compound & symmetry & case & functional & remark & result \\
\hline
substitutional Nb on the Ta site at the 180° (11$\bar{2}$0) domain wall of LiTaO$_3$ (R3c) & - & Y wall, q = 0, defect at rhombohedral fractional coordinates (0, 0, 0) of the non-polar parent, wall area per defect 81 Å² & PBEsol on r2SCAN+rVV10 geometries & not checked against measurements & barrier for the wall to step through the defect (easier direction) 0.116 eV; barrier for the wall to step through the defect (harder direction) 0.116 eV; highest overall climb for the wall to pass the defect (easier direction) 0.139 eV; highest overall climb for the wall to pass the defect (harder direction) 0.139 eV; barrier for the same area of wall without the defect 0.105 eV \\
the aqueous reaction NH3 + Si(OH)3(N(SiH3)2) → Si(OH)3(NH2) + SiH3(NHSiH3) & - & undissociated molecules at 1 mol/L in pure water, no explicit solvent & DLPNO-CCSD(T)/CBS//B3LYP-D4 plus ωB97M-V/SMD solvation & checked against only a few measurements & Gibbs energy of reaction at 25 °C 5.5 kJ/mol \\
SiH$_3$ on the bare rhodium (111) surface & - & coverage 1.01 per nm², reacted: split into SiH (on Rh) and 2 × H (on Rh), 2 Si-H bonds opened & rev-vdW-DF2 & - & shortest bond from adsorbate Si to surface Rh 2.29 Å \\
product complex of the gas-phase silylation Nb(N(CH3)2)5 + SiH4 → Nb(N(CH3)2)4(SiH3) + HN(CH3)2 & - & multiplicity = 1 & ωB97X-D3(BJ) & - & H-N distance (bond that the reaction forms) 1.01 Å; H-N Mayer bond order (bond that the reaction forms) 0.91 \\
amorphous oxide with a metal composition of In:Ga:Zn = 3:2:1 & - & Zn atom (bonded to 4 O at 1.92 to 2.16 Å), non-defective cell, melt-quench realization 1 & r2SCAN meta-GGA & such values missed their lab check; a learned potential made the glass & quadrupole coupling C_Q of ⁶⁷Zn 33.0 MHz; field-gradient asymmetry η 0.57 \\
zinc-blende gallium(III) arsenide & - & substitutional Zr impurity at the Ga site, q = +1 & r2SCAN meta-GGA & - & distance from Zr to As (the 4 nearest As) 2.59 Å; stretching force constant between Zr and As (the 4 nearest As) 8.3 eV/Å² \\
α-cristobalite SiO2(101) with 4.9 single silanols per nm² & - & C atom (in a molecule with no bond to the surface; bonded to 3 H and S) of intact adsorbed MeSO3H, coverage 0.61 per nm² & HSE06 ΔSCF on r2SCAN+rVV10 geometries & its lab check passed, but had no case like this & core-level C 1s binding energy (from the vacuum level of the adsorbate-free surface, calibrated to one measured line) 291.36 eV \\
low-k organosilicate glass (SiCOH) with a 2:3 CH3:Si ratio (Si$_{27}$C$_{18}$O$_{45}$H$_{54}$ supercell) & - & reaction Si-O + NH3 → Si-NH2 + H-O of one molecule with one Si-O bond, initial state with the molecule next to one representative site: d(Si–O) = 1.61 Å, ∠Si–O–Si = 145°, attacked Si neighbors 4 O, leaving O neighbors 2 Si & r2SCAN+rVV10 & the glass is a bond-switching model & distance from the attacked Si to the leaving O 1.61 Å; distance from the attacked Si to the molecule's N 3.29 Å; distance from the molecule's N to the transferred H 1.02 Å; distance from the leaving O to the transferred H 2.90 Å \\
an adlayer of CH3C on Si-terminated tetragonal MoSi2(112) & - & 1.24 nm² cell & r2SCAN+rVV10//rev-vdW-DF2 & not checked against measurements; the surface itself rearranges & mean formation energy per adsorbate (4.8 per nm², against CH4(g) and H2(g)) 1.73 eV; mean formation energy per adsorbate (5.6 per nm², against CH4(g) and H2(g)) 1.80 eV; mean formation energy per adsorbate (6.5 per nm², against CH4(g) and H2(g)) 1.89 eV; mean formation energy per adsorbate (7.3 per nm², against CH4(g) and H2(g)) 1.98 eV; mean formation energy per adsorbate (8.9 per nm², against CH4(g) and H2(g)) 2.24 eV \\
hexagonal wurtzite Al$_{0.67}$Sc$_{0.33}$N(0001) slab between the Ti-terminated (111) surfaces of two TiN electrodes shorted together & - & 8 cation planes thick, ordered alloy with zigzag chains of the rarer cation, rock-salt TiN strained to fit the film, abrupt single-domain model, with 2/3 N added for each outermost cation at its top interface & TASK on r2SCAN+rVV10 geometries & not checked against measurements; the electrode is strained by up to 5.6%; an electrode reconstructed; such voltages were far off in lab checks, mostly with the wrong sign & built-in voltage (top electron barrier minus bottom, at zero displacement field) 0.69 V \\
N at the Σ11 (113)[1-10] symmetric tilt grain boundary in bcc Mo & - & one solute atom per 0.99 nm² & DFT (PBEsol) & the same calculation in r2SCAN missed its lab check & segregation energy from an interstitial site in bulk Mo (negative if bound) (most stable site) -2.49 eV \\
the gas-phase reaction Pb(OH) → Pb + OH & - & - & r2SCAN-D4//PBE0-D3(BJ) & not checked against measurements; spin-orbit coupling is treated only roughly & bond dissociation enthalpy at 298 K 268.4 kJ/mol \\
non-crystalline Ga$_2$O$_3$ & - & Ga atom (bonded to 6 O; 3.77 Å from the defect) at interstitial H (charge -1; as H on metal; nearest metals Ga at 1.6 Å, Ga at 2.1 Å, Ga at 2.8 Å, Ga at 2.8 Å and Ga at 3.5 Å) & r2SCAN meta-GGA & such values missed their lab check; a learned potential made the glass; usually not the lowest form at this charge; the sign means little, as η is near 1 & quadrupole coupling C_Q of ⁷¹Ga -18.1 MHz; field-gradient asymmetry η 0.97 \\
α-arsenic(III) selenide & - & O in an interstitial position, chemical potentials referenced to the elemental phases & HSE06 hybrid DFT & a lower state may be missing; not checked against measurements & formation energy with Fermi level in mid gap -0.47 eV; most stable charge with Fermi level in mid gap 0.00 e; formation energy with Fermi level at valence band top (charge 0) -0.47 eV; formation energy with Fermi level at valence band top (charge -2) 2.62 eV \\
monoclinic (P21/c) Hf0.5Zr0.5O2 with Sb on 6.25% of the cation sites and compensating vacancies on 1.56% of the O sites & - & stress-free, one quasi-random Hf15Zr15Sb2O63 cell & DFT (PBEsol) & not checked against measurements & mean optical permittivity 5.29 \\
amorphous InGaZnO4 of low density (5.53 g/cm³) & - & Zn atom (bonded to 4 O; 2.77 Å from the defect) at interstitial H (charge -1; as H on metal; nearest metals Ga at 1.5 Å, Ga at 2.5 Å, Zn at 2.8 Å, Ga at 3.3 Å and Ga at 3.4 Å) & LAK on r2SCAN geometries & such values missed their lab check; a learned potential made the glass; usually not the lowest form at this charge; includes a lasting rearrangement of the glass & quadrupole coupling C_Q of ⁶⁷Zn -14.5 MHz \\
otherwise chlorine-covered silicon (001)-(2×1) surface & - & reaction Cl* + H* → HCl(g) (recombinative desorption) at the two atoms of one dimer (Si-Cl and Si-H), surface supercell of 2.36 nm² & HSE06-D3(BJ)//r2SCAN+rVV10 with a CCSD(T) cluster correction & not checked against measurements & reaction energy (to the separated products) 2.96 eV; reaction energy (to the adsorbed products, before desorption) 2.47 eV; desorption energy of the gaseous product 0.49 eV \\
removal of one hydrogen atom from an isolated ZrH$_2$Cl$_2$ molecule to leave ZrHCl$_2$ & - & - & r2SCAN-D4//ωB97X-D3(BJ) & not checked against measurements & bond dissociation energy at 0 K 2.93 eV \\
amorphous oxide with a metal composition of In:Ga:Zn = 2:2:1 & - & In atom (bonded to 5 O at 2.06 to 2.31 Å), non-defective cell, melt-quench realization 1 & r2SCAN with semicore states & such values missed their lab check, which had only other elements; a learned potential made the glass; the sign means little, as η is near 1 & quadrupole coupling C_Q of ¹¹⁵In 103 MHz \\
gas-phase dissociative ionization e⁻ + CrCp2 → CrCp + Cp⁺ + 2 e⁻ & - & - & PBE0-D3(BJ)//ωB97X-D3(BJ) & not checked against measurements & thermochemical threshold energy at 0 K 11.96 eV \\
orthorhombic SBT & Cmc2$_1$ & substitutional K impurity at the Bi site & r2SCAN meta-GGA & the spin is unsure; this charge state isn't settled & local moment on the K atom (charge +3, in its PAW sphere) 0.00 μB; local moment on the K atom (charge +2, in its PAW sphere) 0.00 μB; local moment on the K atom (charge +1, in its PAW sphere) 0.00 μB \\
α-Al$_2$O$_3$(0001)-supported Au_6 cluster (bare support) & - & lowest-energy structure found, unreacted with the surface & DFT (PBEsol) & the same calculation in r2SCAN+rVV10 missed its lab check; the flat form isn't level & binding energy per atom against isolated adatoms (positive if bound) 1.68 eV; energy to detach one atom as an isolated adatom 2.79 eV; energy per atom relative to the bulk metal 1.04 eV; binding energy per atom against free atoms (positive if bound) 2.69 eV; energy to split into adsorbed clusters of 4 and 2 atoms 1.79 eV; energy to split into adsorbed clusters of 3 and 3 atoms 2.46 eV \\
bare, unpassivated (110) RuAl & - & surface Ru atom (bonded to 6 Al and 4 Ru, and to Ti and I of the adsorbate; 0.1 Å above the adsorbate-free surface's top heavy atom; one of 2 alike) beside reacted TiI4 (split into I3Ti (on Al and Ru) and I (on Al and Ru)), surface coverage 1.00 nm⁻² & r2SCAN+rVV10 & other products may be lower & shortest bond length Ru-Al 2.57 Å; longest bond length Ru-Al 2.67 Å; shortest bond length Ru-Ru 2.78 Å; longest bond length Ru-Ru 3.05 Å; bond length Ru-Ti (to the adsorbate) 2.37 Å; bond length Ru-I (to the adsorbate) 2.81 Å \\
aqueous half-reaction [MnF3(H2O)3] + e⁻ ⇌ [MnF3(H2O)3]⁻ & - & - & ωB97M-V/SMD//B3LYP-D4 with 12 explicit outer waters & the method's mean absolute error on like measurements is 0.19 V & standard reduction potential vs SHE 0.70 V \\